Computed values

Ag_Ni in NiSi(010) (Ni/Si-terminated, site depth 5.0 Å), lattice parameters b < a < c
functional: rev-vdW-DF2
Δz of Ag from the topmost clean-surface atoms (positive outward): -4.92 Å
off-site relaxation distance of silver: 0.07 Å
r(Ag–nearest Si): 2.43 Å
r(Ag–nearest Ni): 2.68 Å
net charge on silver (Bader partitioning): -0.48 e
maximal displacement magnitude among host atoms: 0.22 Å

zincblende CdTe [No. 216], Be-for-Cd substitution, dopant-favourable growth limit, (Δμ_Be, Δμ_Cd) = (-0.92, -1.03) eV with respect to the elements
functional: r2SCAN+rVV10 with HSE06 band edges
remark: not checked against measurements
charge-state 0 formation energy (EF at the VB maximum): 0.32 eV
defect formation energy at mid-gap: 0.32 eV

gaseous Te(OH)(OtBu), name: (tert-butoxo)(hydroxo)tellurium
functional: B2GP-PLYP-D3(BJ)//ωB97X-D3(BJ)
remark: not checked against measurements
vertical IE: 8.01 eV
ionization energy (adiabatic): 7.73 eV
EA_adiab: 1.07 eV
negative-ion vertical detachment energy: 2.61 eV

bare (100)-oriented germanium surface with asymmetric dimers in a primitive (2×2) pattern, O atom (bonded to C, and to Ge of the surface) of intact adsorbed acetone, adsorbate coverage of 0.78 per nm²
functional: HSE06 ΔSCF on r2SCAN+rVV10 geometries
EB(O 1s) (adsorbate-free surface E_vac = 0, calibrated to one experimental line): 535.02 eV

SiH₃Cl* → SiH₂Cl* + H* on Co/Si-terminated CoSi(100) with 1.9 EtCp/nm² preadsorbed, A = 1.56 nm²
functional: harmonic transition-state theory on RPBE//rev-vdW-DF2
base-10 logarithm of the per-site reverse rate constant in s⁻¹ at 300 °C and unit coverages: 9.5
log10 of the reactive uptake coefficient at 300 °C, excluding site blocking by the layer: -1.2

interstitial C near the a-HfO₂/a-InGaZn₄O₇ interface, 4.3 Å into the amorphous HfO2 from interface 1, bonded to 3 O at charge +4, bonded to 1 Hf + 2 O at charge +2, Fermi level at the VBM of amorphous InGaZn4O7, against graphite
functional: HISS
remark: one site in one model; not converged with the cell's size; not checked against measurements
E_form(q = +2): -3.98 eV

cubic ZnS, P-for-S substitution, total magnetic moment 0 μB for q = +3 and 1 μB for q = +2
functional: HISS
remark: it has rearranged away from the named sites; a lower electronic state was found; one charge is never the lowest (negative U); such values missed their lab check
Eem^vert (e⁻ capture, initial q = +3): 1.14 eV
vertical optical ionization energy, hole to the valence band, initial charge state +3: 2.79 eV

transition state in the aqueous oxidation of the Si-H bond of SiH(GeH3)2-H (a cluster model of SiGe) by H2SO5, 3 further explicit waters, etchant at 1 mol/L, its parts already together, one-step oxidation; at this point: Si-O forms, H-O forms, Si-H breaks, O-O breaks and H transfer
functional: B3LYP-D4/C-PCM
Si-H bond distance (bond to the leaving group): 1.588 Å
absolute value of the imaginary frequency: 779 cm-1
Si-O distance (forming bond): 2.933 Å
forming bond–leaving group bond angle: 10 deg

CoSi₂ [No. 225], Ir diffusion via vacancies, replacing cobalt, with a cobalt-site vacancy as its partner
functional: PBEsol on r2SCAN geometries
remark: not checked against measurements; an upper bound; activation energies built on it missed their lab check
Em (3D): 2.40 eV
highest saddle-point energy for solute jumps, relative to the most stable solute–vacancy pair: 1.78 eV

oxygen-deficient ZrO₂ in the antipolar Pbca phase, with 3.12% of oxygen sites empty and no charge compensation, lattice-matched to the (001) plane of the polar phase at 0% biaxial strain, in its own lowest-energy orientation, Zr₃₂O₆₂ supercell
functional: LDA
remark: not checked against measurements
shortest lattice parameter of the pseudocubic cell: 4.984 Å
intermediate pseudocubic lattice parameter: 5.017 Å
longest pseudocubic lattice constant: 5.212 Å

NH₂ on F-terminated Si(111), all top-layer Si dangling bonds capped by F, associative (non-dissociative) adsorption at 0.87 nm⁻²
functional: HSE06-D3//r2SCAN+rVV10
remark: not checked against measurements; an idealized termination
adsorption energy (negative if bound): -1.79 eV

(1̄11)-oriented monoclinic HfO₂ after surface hydroxylation (2.3 × 10¹⁴ terminal and 2.3 × 10¹⁴ bridging OH groups/cm²), surface Hf atom (bonded to 6 O, and to O of the adsorbate; 1.5 Å below the adsorbate-free surface's top heavy atom) beside the adsorbed product of the step O-MoCl4* + H2O → O-MoCl3(OH)* + HCl (earlier: MoCl5 binds at O-H and loses Cl as HCl), adsorbate coverage of 0.76 per nm²
functional: r2SCAN ΔSCF on r2SCAN+rVV10 geometries
remark: its lab check passed, but had no case like this; the product may have lower forms; less sure for a transition metal in a compound
Hf 4f7/2 CLS relative to the substrate component: 0.30 eV
initial-state contribution to the Hf 4f7/2 core-level shift relative to the substrate peak: 0.18 eV
core-hole screening contribution to the Hf 4f7/2 BE shift relative to the substrate signal: 0.12 eV